DFT results

| formula | symmetry | case | theory | remark | result |
|---|---|---|---|---|---|
| beta-gallium(III) oxide | C2/m | K at the Ga position, at the Ga site with 4 O neighbors (average distance 1.84 Å), spin moment 4 μB in the +2 charge state and 3 μB in the +1 charge state, with the +1 charge state in a metastable structure | DFT-HSE06 | the same atoms are lower as another defect; the spin is unsure; the host also self-traps holes; from an extrapolated curve; such barriers missed their lab check, and real ones can be far lower | Marcus activation energy for hole capture by the defect in charge state +1 0.14 eV |
| bixbyite In2O3 | Ia-3 | Mg on In's site next to a vacancy of In, on the In site with 6 O neighbours at a mean 2.18 Å and the In site with 6 O neighbours at a mean 2.19 Å, net spin 0 μB at charge -2 and 1 μB at charge -3, in a metastable form at charge -2 | HISS | one charge is never the lowest (negative U); a lower electronic state was found; the pair isn't bound at some charges; one vibration describes it poorly; from an extrapolated curve; such barriers missed their lab check, and real ones can be far lower | activation barrier for capture of an electron at charge -2, Marcus model 0.66 eV |